DFT results

Task: estimate the r²SCAN+rVV10 result for a tetragonal intermetallic ScAg2(001) slab (space group I4/mmm).
Answer: vacuum work function 4.52 eV

Task: estimate the HSE result for orthorhombic Ba2La2Se5 (barium lanthanum selenide) (space group Cmce).
Answer: theoretical Eg^dir 2.17 eV and theoretical energy gap including spin-orbit interaction 2.02 eV

Q: What does r²SCAN give for Al2CS (space group Pna21)?
A: The E_form is -0.73 eV/atom.

Task: estimate the BEEF-vdW, on RPBE's structures result for a tetragonal intermetallic SrAu5In(110) slab (space group I-4m2).
Answer: BEEF-vdW hydrogen adsorption energy E_ads 0.22 eV, BEEF-vdW oxygen adsorption energy E_ads 0.57 eV and ΔE_H* − ΔE_O* from BEEF-vdW -0.35 eV

Task: estimate the r²SCAN+rVV10 result for tetragonal La3SnSi (lanthanum tin silicide) (space group I4/mcm).
Answer: bulk elastic modulus 53 GPa

Task: estimate the GGA-PBEsol result for orthorhombic intermetallic TiAg20Au15 (space group Pmm2).
Answer: theoretical VBM–CBM gap 0.00 eV

Q: What does r²SCAN give for tetragonal Cd5Se4S (space group I-4m2)?
A: The cell volume per atom is 28.1 Å³ per atom.

Task: estimate the the study of a defect (r²SCAN, against HSE06's band edges, with one trapped carrier's self-interaction removed) result for B incorporated on the P sublattice (B_{P}) in wurtzite-derived Mg2PN3.
Answer: E_f(defect) at EF = (EV + EC)/2 for the most favorable chemical potentials 1.50 eV

Task: estimate the r²SCAN result for ScZrCN (space group R3m).
Answer: cell volume per atom 12.4 Å³ per atom

Task: estimate the HSEsol result for rhombohedral Bi3ScO6 (bismuth scandium oxide) (space group R-3).
Answer: theoretical VBM–CBM gap 3.40 eV

Q: What does GGA-PBEsol give for Ti3Ir3Al2 (space group R3m)?
A: The crystallographic density Dx is 11.21 g/cm^3, the E_compound − E_competing phases is 46 meV/atom and the density of states at the Fermi level is 0.32 per eV per atom.

Q: What does r²SCAN+rVV10 give for orthorhombic intermetallic La3PtSn (space group Pnma)?
A: The net spin moment is 0.00 Bohr magnetons per atom.

Task: estimate the r²SCAN result for tetragonal Hf3SiO8 (space group I-42m) (element: O).
Answer: O vacancy formation energy E_vac at the surface 5.79 eV

Q: What does HSE give for rhombohedral Ca3Ga2S6 (calcium gallium sulfide) (space group R-3m)?
A: The theoretical Eg^dir is 1.73 eV.

Q: What does r²SCAN give for orthorhombic intermetallic Ba3Zn3Ga2 (space group Cmcm)?
A: The net spin moment is 0.00 Bohr magnetons per atom.

Q: What does r²SCAN give for epsilon-Cu3Sb?
A: The E_form is 0.10 eV/atom.
Experimentally, Cu3Sb (phase not stated) has a formation enthalpy of -2.5 kcal/mol (298 K).